DFT results

PBEsol run on LiMgPtSn in F-43m finished: electronic density of states near the Fermi level (within about 0.2 eV) = 0.269 states/eV per atom, ⟨vF⟩ = 9.789 10⁵ m/s
PBEsol run on platinum digermanide (PtGe2) in Pnnm, strained +1.5% in shear between [010] and [100] finished: electronic density of states near the Fermi level (within about 0.2 eV) = 0.370 states/eV per atom
r2SCAN run on WTi3Si4 in Pm finished: electronic density of states near the Fermi level (within about 0.2 eV) = 0.519 states/eV per atom
AM05 run on TaSi3C4 in Pm, 3 GPa finished: electronic density of states near the Fermi level (within about 0.2 eV) = 0.309 states/eV per atom
PBE run on Hf2WSiC4 in P3m1, 2 GPa finished: electronic density of states near the Fermi level (within about 0.2 eV) = 0.407 states/eV per atom
PBE run on Au2SnTe3 in Imm2 finished: electronic density of states near the Fermi level (within about 0.2 eV) = 0.241 states/eV per atom
r2SCAN run on Hf4Si3Ge in P2/m, with the lattice vectors of Ti4Si3Ge finished: electronic density of states near the Fermi level (within about 0.2 eV) = 0.298 states/eV per atom
PBEsol run on vanadium sesquioxide (V2O3) in R-3m, (0001) biaxial strain, ε = -0.8% finished: electronic density of states near the Fermi level (within about 0.2 eV) = 0.429 states/eV per atom, strain energy per atom = 2.029 meV atom⁻¹, mean in-plane stress σ∥ (positive = tensile) = -2.246 GPa
SCAN run on Li2InSb in P4/mmm, +2.4% biaxial strain in the (001) plane, other dimensions held (remark: doubtful) finished: electronic density of states near the Fermi level (within about 0.2 eV) = 0.285 states/eV per atom, ⟨vF⟩ = 10.54 10⁵ m/s
WC run on PtPdNi2 in R3m, with the lattice vectors of FePdNi2 finished: electronic density of states near the Fermi level (within about 0.2 eV) = 1.441 states/eV per atom, ⟨vF⟩ = 2.968 10⁵ m/s, spin polarization near EF = -56.10 %, highest spin moment of any atom = 0.753 μ_B
LAK run on TiTaNb2N4 in R-3m finished: electronic density of states near the Fermi level (within about 0.2 eV) = 0.399 states/eV per atom
WC run on Ti3Hf2C2N3 in Imm2 finished: electronic density of states near the Fermi level (within about 0.2 eV) = 0.345 states/eV per atom
PBEsol run on Ti2Ge2TeO in P4mm, with the lattice vectors of Zr2Ge2TeO (remark: doubtful) finished: electronic density of states near the Fermi level (within about 0.2 eV) = 0.266 states/eV per atom
r2SCAN run on TiSnTaS6 in P3m1, (0001) biaxial strain, ε = +1% finished: electronic density of states near the Fermi level (within about 0.2 eV) = 0.289 states/eV per atom
LDA run on La3Tl in Pm-3m, (001) biaxial strain, ε = -2.4% finished: electronic density of states near the Fermi level (within about 0.2 eV) = 1.366 states/eV per atom, ⟨vF⟩ = 2.693 10⁵ m/s
optB88-vdW run on PtCoOSe in R3m, +0.75% uniaxial strain parallel to [1-100] (remark: doubtful) finished: electronic density of states near the Fermi level (within about 0.2 eV) = 0.437 states/eV per atom
r2SCAN run on SnSi2CGe2 in I-4m2, +1.6% biaxial strain in the (001) plane (remark: doubtful) finished: electronic density of states near the Fermi level (within about 0.2 eV) = 0.187 states/eV per atom, strain energy per atom = 4.447 meV atom⁻¹
LAK run on HfTiMo2Si4 in Pm finished: electronic density of states near the Fermi level (within about 0.2 eV) = 0.590 states/eV per atom
PBEsol run on AgCuS in P4/nmm, at 4 GPa (remark: doubtful) finished: electronic density of states near the Fermi level (within about 0.2 eV) = 0.080 states/eV per atom
GFN1-xTB (tight binding) run on niobium diselenide (NbSe2), two-dimensional crystal, biaxial strain ε∥ = +0.5% finished: electronic density of states near the Fermi level (within about 0.2 eV) = 1.595 states/eV per atom, strain energy per atom = 0.368 meV atom⁻¹, average in-plane stress (tensile positive) = 0.283 N/m
LDA run on TiSnNbS6 in P3m1, -2% uniaxial strain parallel to [11-20] finished: electronic density of states near the Fermi level (within about 0.2 eV) = 0.294 states/eV per atom
r2SCAN run on dhcp palladium, (0001) biaxial strain, ε = +2% finished: electronic density of states near the Fermi level (within about 0.2 eV) = 2.220 states/eV per atom, ⟨vF⟩ = 2.158 10⁵ m/s
LDA run on MoCrSe6 in Pm, 3 GPa finished: electronic density of states near the Fermi level (within about 0.2 eV) = 0.358 states/eV per atom
PBEsol run on copper dialuminide (CuAl2) in I4/mmm finished: electronic density of states near the Fermi level (within about 0.2 eV) = 0.348 states/eV per atom, ⟨vF⟩ = 11.57 10⁵ m/s
LDA run on WCrB8 in C2/m, (100) plane strained biaxially by -4.5%, remaining dimensions unchanged finished: electronic density of states near the Fermi level (within about 0.2 eV) = 0.095 states/eV per atom
PBEsol run on Cu2FI in P3m1 (remark: doubtful) finished: electronic density of states near the Fermi level (within about 0.2 eV) = 0.072 states/eV per atom
PBE run on Cr2CoPb in Fm-3m, with the lattice vectors of Cr2CoGa (remark: doubtful) finished: electronic density of states near the Fermi level (within about 0.2 eV) = 1.226 states/eV per atom, spin polarization near EF = 41.22 %, highest spin moment of any atom = 2.364 μ_B
GFN1-xTB (tight binding) run on zirconium triselenide (ZrSe3) in P21/m, -0.75% uniaxial strain parallel to [100] finished: electronic density of states near the Fermi level (within about 0.2 eV) = 0.197 states/eV per atom, strain energy per atom = 1.302 meV atom⁻¹, σ_uniaxial (tensile > 0) = -0.948 GPa
PBEsol run on Pb2SnRuO6 in P4/mmm, 12 GPa finished: electronic density of states near the Fermi level (within about 0.2 eV) = 0.368 states/eV per atom, spin polarization near EF = -3.56 %, highest spin moment of any atom = 0.441 μ_B
revTPSS run on MgZnS2 in P4/mmm finished: electronic density of states near the Fermi level (within about 0.2 eV) = 0.115 states/eV per atom
LDA run on NiRu in Pmm2 finished: electronic density of states near the Fermi level (within about 0.2 eV) = 1.212 states/eV per atom
WC run on Ga2TeS in P4/mmm, 1 GPa finished: electronic density of states near the Fermi level (within about 0.2 eV) = 0.321 states/eV per atom, ⟨vF⟩ = 9.383 10⁵ m/s